Computed values

Compound & Symmetry & Theory & Hole mass (harmonic mean over directions) [m_e] \\
\hline
Al$_{3}$GaAs$_{2}$Sb$_{2}$ & Cm & TM & 0.193 \\